Crystal & Space group & Theory & Result \\
\hline
tetragonal BaV$_{2}$P$_{2}$ & I4/mmm & DFT (r2SCAN) & minimum vanadium–phosphorus bond distance d$_{min}$ 2.41 Å; minimum barium–phosphorus bond distance d$_{min}$ 3.36 Å \\
TiCo3H & Pm-3m & DFT (r2SCAN) & reflectance dip wavelength 430 nm; R$_{min}$ at the reflectivity dip 62 % \\